According to r²SCAN+D4, PtRhTe3 (R-3m, No. 166) has an E_form of -0.34 eV per atom.

At the r²SCAN level, Ni5Zn2Sn (I4/mmm) shows an E_form of -0.17 eV per atom.

At the r²SCAN level, Y2RhGe (Amm2, No. 38) shows an E_form of -0.92 eV per atom.

According to r²SCAN, MoSi2-type FeAl2 (I4/mmm, No. 139) (non-spin-polarized) has an E_form of -0.25 eV per atom. In experiments on FeAl2 (P-1), the formation enthalpy is -18.9 kcal/mol (298 K).

According to r²SCAN+rVV10, Mg2GeSiN4 (Pmn21) has an E_form of -1.05 eV per atom.

According to HSE, MgZn2Se3 (Cmc21, No. 36) has an E_form of -1.05 eV per atom.

At the r²SCAN level, Ni3Zn5 (Cmmm, No. 65) shows an E_form of -0.20 eV per atom.

According to r²SCAN, Cu2CdGeSeS3 (Cm, No. 8) has an E_form of -0.49 eV per atom.

According to HSEsol, Mg2HgSe3 (Cc, No. 9) has an E_form of -1.04 eV per atom.

At the r²SCAN level, Ca2Si2AsP3 (C2, No. 5) shows an E_form of -0.77 eV per atom.

According to r²SCAN+rVV10, La3AlS6 (Cmc21, No. 36) has an E_form of -2.23 eV per atom.

At the r²SCAN level, lithium antimonate (LiSbO3) (R-3, No. 148) shows an E_form of -1.82 eV per atom.

At the r²SCAN level, AgAu7 (Fm-3m, No. 225) shows an E_form of -0.03 eV per atom.

According to r²SCAN, Ce11O20 (P-1) has an E_form of -3.75 eV per atom.

According to r²SCAN, Ca3In2O6 (Pbam, No. 55) has an E_form of -2.56 eV per atom.

At the r²SCAN+rVV10 level, Cu2ZnSnTe3S (Cm, No. 8) shows an E_form of -0.31 eV per atom.